First-principles data

amorphous In-Ga-Zn-O (In:Ga:Zn = 1:3:6), O atom (neighbours Zn at 1.90 Å (which has 4 O), Zn at 1.92 Å (4 O), Zn at 1.96 Å (4 O), Zn at 2.34 Å (4 O); 2.35 Å from the defect) at an O vacancy (charge 0; the missing O was bonded to 1 Ga and 3 Zn; nearest metals Zn at 1.5 Å, Ga at 1.6 Å, Zn at 2.0 Å, Zn at 2.7 Å and Zn at 3.5 Å) by r2SCAN with half a core hole (remark: such values missed their lab check; a learned potential made the glass) -> O K-edge absorption onset shift relative to the same atom without the defect -0.21 eV, O K-edge absorption centroid shift relative to the same atom without the defect -0.31 eV
SiO2 on (001)-oriented Si0.5Ge0.5 strained to match the silicon lattice, Si atom (bonded to 1 O at 1.66 Å, 1 Ge at 2.32 Å and 2 Si at 2.32 to 2.61 Å; 1.4 Å from the defect's centre; 0.9 Å into the Si0.5Ge0.5 from the interface) at an O vacancy (charge 0; 0.4 Å into the Si0.5Ge0.5 from the interface) in a stack by HSE06 ΔSCF (remark: atoms' shifts narrowly missed their lab check; one small model of the interface; the alloy is an ordered stand-in; the frozen core made Si's shifts 12% too large in test molecules) -> ΔBE(Si 2p) vs. the interior average of defect-free Si0.5Ge0.5 0.89 eV
a single Mg adatom on monolayer 1T-HfS2 by r2SCAN+rVV10 (remark: may depend on the cell and k-mesh) -> d(ad–S), shortest, most stable site 2.35 Å, had at the global-minimum site (zero at the clean surface's outermost atom) 1.08 Å, q_Bader at the most stable adsorption site 1.68 e, absolute value of the Hirshfeld-projected spin moment on the adatom, most stable site 0.01 μ_B
TaN (P-62m), interstitial S, most stable site, S taken from S2 gas by r2SCAN+rVV10 on rescaled r2SCAN geometries (remark: not checked against measurements; the small cell strains the interstitial, raising its energy) -> solution energy E_sol excluding zero-point energy 3.69 eV, solution energy including r2SCAN zero-point energy 3.76 eV
dissociation of Ni(CH3C(O)CHC(CH2)O)* into Ni* and CH3C(O)CHC(CH2)O* on Al-terminated NiAl(100) by rev-vdW-DF2 -> TS Ni···C distance (bond cleavage) 3.15 Å, imaginary frequency of the transition state (magnitude, rigid slab) 75 cm^-1, net QTAIM charge on the adsorbate in the transition state -4.34 e, ZPE difference between transition state and initial state 0.00 eV
zb-AlN:Li,P with Li on 8.33% and P on 8.33% of cation sites, unstressed, disorder represented by a single Al40Li4P4N48 quasirandom cell by HSE06 on r2SCAN+rVV10 geometries (remark: this method missed its lab check) -> calculated band-gap energy (counting any defect levels) 2.29 eV
amorphous In-Ga oxide (In:Ga = 1:1), H on metal at an O vacancy holding two H (charge 0) by HSE06 on r2SCAN geometries (remark: such values missed their lab check, which had only other elements; a learned potential made the glass; some sites include a lasting rearrangement of the glass) -> unsigned quadrupolar coupling C_Q of the ²H nucleus, average of 16 sites 0.065 MHz, minimum magnitude of the ²H quadrupolar coupling constant C_Q over 16 sites 0.029 MHz, maximum magnitude of the ²H quadrupolar coupling constant C_Q over 16 sites 0.102 MHz, SD (1σ) of abs(C_Q) for ²H over 16 sites 0.020 MHz, ²H NQCC magnitude abs(C_Q), averaged over the 4 sites where it is bonded to 2 In 0.045 MHz, size of the quadrupole coupling C_Q of ²H, mean over the 5 sites where it's bonded to 1 In and 1 Ga 0.070 MHz
amorphous GeSe, reaction Ge-Ge + NH3 → Ge-NH2 + H-Ge of one molecule with one Ge-Ge bond, at one 2.5 Å bond picked for a low transition state, with the attacked Ge bonded to 4 Ge, and the leaving Ge to 3 Se and 1 Ge at angles of 92°, 93° and 148° to the bond by r2SCAN+rVV10 (remark: a learned potential made the glass) -> ZPVE contribution to the reactant-complex energy (w.r.t. the infinitely separated molecule and glass) 0.12 eV